{"compound": "rhombohedral LaGaO₃", "system": "ε = +3.6% along [1-100], all other strain components zero", "method": "r2SCAN", "average nearest-neighbor distance ⟨dNN⟩ [Å]": 2.077, "shortest La nearest-neighbour distance [Å]": 2.426, "maximum distance from La to its first-shell neighbors [Å]": 2.456}
{"compound": "Pt2AuZn", "space_group": "Pmm2", "system": "on the lattice of Pt2CuZn", "method": "r2SCAN", "average nearest-neighbor distance ⟨dNN⟩ [Å]": 2.621, "mean distance d_avg of the 12 nearest atoms from the Au site [Å]": 2.715}
{"compound": "LaMgAg₂In₂", "space_group": "P-3m1", "system": "constrained to the SrMgAg₂In₂ lattice", "method": "r2SCAN", "average nearest-neighbor distance ⟨dNN⟩ [Å]": 2.934, "mean distance d_avg of the 14 nearest atoms from the La site [Å]": 3.610}
{"compound": "Ta4CP2N", "space_group": "P-3m1", "system": "on the lattice of V4CP2N", "method": "r2SCAN", "average nearest-neighbor distance ⟨dNN⟩ [Å]": 2.161, "mean distance d_avg of the 3 nearest atoms from the Ta site [Å]": 2.096}
{"compound": "PtLi₂In", "space_group": "P4/mmm", "system": "constrained to the PtAu₂In lattice", "method": "PBEsol", "average nearest-neighbor distance ⟨dNN⟩ [Å]": 2.877, "mean distance d_avg of the 12 nearest atoms from the Li site [Å]": 2.893}
{"compound": "Al₂PAs", "space_group": "P3m1", "system": "ε = +3% along [0001], all other strain components zero", "method": "r2SCAN", "average nearest-neighbor distance ⟨dNN⟩ [Å]": 2.423, "shortest P nearest-neighbour distance [Å]": 2.409, "maximum distance from P to its first-shell neighbors [Å]": 2.426}
{"compound": "MgHgBe₂Te₄", "space_group": "P3m1", "system": "constrained to the CdHgBe₂Te₄ lattice", "method": "r2SCAN", "average nearest-neighbor distance ⟨dNN⟩ [Å]": 2.588, "mean distance d_avg of the 4 nearest atoms from the Mg site [Å]": 2.746}
{"compound": "VNbMoP3", "space_group": "R3", "system": "+1.6% biaxial strain in the (0001) plane, other dimensions held", "method": "r2SCAN", "average nearest-neighbor distance ⟨dNN⟩ [Å]": 2.467, "shortest Nb nearest-neighbour distance [Å]": 2.494, "maximum distance from Nb to its first-shell neighbors [Å]": 2.516}